Task: estimate the MACE-MPA-0 (machine-learned potential) result for Nb₄VC₂N₃ (P6̄m2, No. 187).
Answer: shear modulus (Hill average) 139.7 GPa, Young's modulus (Hill average) 370.7 GPa, elastic constant C11 563.0 GPa, elastic constant C12 245.7 GPa, elastic constant C13 232.8 GPa and elastic constant C33 664.7 GPa

Task: estimate the vdW-DF3-opt1 result for ZnIn2Se4 (P-42m).
Answer: mean electron mass 0.10 electron masses

Q: What does DFT-r2SCAN give for LaHf2Ga2 (I4/mmm)?
A: The density is 9.055 g/cm³, the mean distance to the nearest neighbour is 2.819 Å, the lattice constant a is 4.346 Å, the lattice constant c is 12.34 Å and the mean distance from the Hf site to its 8 nearest neighbours is 2.949 Å.

Q: What does PET-MAD-S 1.6+D3(BJ) (machine-learned potential) give for In₂Al₂AsBi₃ (P3m1, No. 156) (at the lattice parameters of In₂Al₂AsSb₃)?
A: The lowest optical phonon at the zone centre (negative if imaginary) is 17.58 cm⁻¹.

Q: What does DFT-PBEsol give for MgBe4S2Se3 (Imm2)?
A: The shear modulus (Hill average) is 37.99 GPa, the Young's modulus (Hill average) is 97.94 GPa, the Poisson's ratio (Hill average) is 0.289, the longitudinal speed of sound in a polycrystal is 6.074 km/s and the transverse speed of sound in a polycrystal is 3.308 km/s.

Q: What does DFT-HSE06 give for La₂AgAuIn₂Ga₄ (C2, No. 5) (-0.8% (001) biaxial strain)?
A: The density of states within about 0.2 eV of the Fermi level is 0.225 states/eV per atom, the energy relative to the unstrained cell is 1.307 meV/atom and the mean in-plane stress, positive in tension is -1.283 GPa.

Task: estimate the DFT (LDA) result for Sc₃CoAl₄ (Im3̄m, No. 229) (remark: doubtful: the cell and its end members may not have kept one structure).
Answer: energy of mixing from ScAl and CoAl in the Pm-3m structure 265.5 meV/atom

Q: What does rVV10 give for AuGaS₂ (I4̄2m, No. 121)?
A: The volume is 24.5 Å³ per atom.

Q: What does SOGGA give for AgZrZn₂ (P4/mmm, No. 123)?
A: The volume is 16.3 Å³ per atom.

Task: estimate the DFT-PBEsol result for TaV5 (P-3m1) (remark: without LO-TO splitting).
Answer: top optical phonon 265 cm⁻¹

Task: estimate the PET-MAD-S 1.6 (machine-learned potential) result for Ir4Sn7Pb (P-43m).
Answer: energy of formation -0.24 eV per atom

Q: What does rVV10 give for Pt₃SeS₅ (P3m1, No. 156)?
A: The bulk modulus is 53 GPa.

Task: estimate the DFT-PBEsol result for ordered Sc₂Hf₀.₅Ti₀.₅Ir₃ (C2/m, No. 12) (-0.5% (100) biaxial strain).
Answer: density of states within about 0.4 eV of the Fermi level 0.500 states/eV per atom, energy relative to the unstrained cell 0.908 meV/atom and mean in-plane stress, positive in tension -1.652 GPa

Task: estimate the DFT-PBEsol result for zinc-blende GaN (under 4 GPa pressure).
Answer: mean lattice thermal conductivity at 300 K 231.3 W/(m K) and mean lattice thermal conductivity at 300 K with a single isotope of each element 316.9 W/(m K)
Measurements on GaN (wurtzite, P63mc) at ambient pressure find a thermal conductivity of 200 W/(m K).

Task: estimate the DFT-HSE06 result for Rb₂CrF₅ (P4/mmm, No. 123) (+4.5% (001) biaxial strain).
Answer: net moment 0.00 μB per atom

Q: What does SevenNet-l3i5+D3(BJ) (machine-learned potential) give for TiSb2O6F2 (P-3)?
A: The elastic constant C44 is 12.35 GPa and the Poisson's ratio (Hill average) is 0.274.

Q: What does r2SCAN+D3(BJ)-ATM give for Ta2Hf5 (I4/mmm)?
A: The volume is 21.0 Å³ per atom.

Q: What does DFT-r2SCAN give for CuSbTe (C2/c)?
A: The energy of formation is -0.02 eV per atom.

Q: What does LAK give for Rh2PdAl3 (P4/mmm)?
A: The density of states within about 0.2 eV of the Fermi level is 0.303 states/eV per atom.

Q: What does AM05 give for CoNiSi2 (P4mm)?
A: The energy of formation is -0.60 eV per atom.

Task: estimate the DFT-HSE06 result for AlSb (P63/mmc).
Answer: lowest optical phonon at the zone centre (negative if imaginary) 109.0 cm⁻¹

Task: estimate the DFT-PBEsol result for Al₄NAs₂Bi (I4̄, No. 82).
Answer: density of states within about 0.2 eV of the Fermi level 0.131 states/eV per atom, shear modulus (Hill average) 37.69 GPa, Young's modulus (Hill average) 97.67 GPa, elastic constant C11 116.7 GPa, elastic constant C12 61.15 GPa and elastic constant C13 63.94 GPa

Task: estimate the DFT-PBEsol result for CaC4S4 (I41/amd) (remark: doubtful).
Answer: mean electron mass 0.88 electron masses

Task: estimate the r2SCAN+SOC result for Mg₃CuGa₂Al₃ (P6̄2m, No. 189).
Answer: energy of formation -0.17 eV per atom